When HfB (cubic B1, Fm-3m) is measured, the density is 12.8 g/cm³ (theoretical, from lattice).
Q: What does r²SCAN give for HfB (Cmcm)?
A: The theoretical density is 12.18 g/cm³, the cohesive energy is 7.05 eV/atom and the density of states at the Fermi energy is 0.393 per eV per atom.

Q: What does r²SCAN give for TiTaCr (C2)?
A: The theoretical density is 10.09 g/cm³, the energy above the lowest-energy combination of other phases is 57 meV per atom, the cohesive energy is 5.32 eV/atom and the density of states at the Fermi energy is 0.61 per eV per atom.

Experiment gives LaAl3 (P63/mmc) a density of 4.12 g/cm³ (X-ray density).
Q: What does r²SCAN give for LaAl$_3$ (P$\bar{6}$2m)?
A: The theoretical density is 3.96 g/cm³, the cohesive energy is 4.13 eV/atom and the density of states at the Fermi energy is 0.307 per eV per atom.

Q: What does r²SCAN+rVV10 give for GeV$_3$OS$_4$ (P2)?
A: The theoretical density is 4.22 g/cm³, the energy above the lowest-energy combination of other phases is 244 meV per atom, the cohesive energy is 4.90 eV/atom and the density of states at the Fermi energy is 0.13 per eV per atom.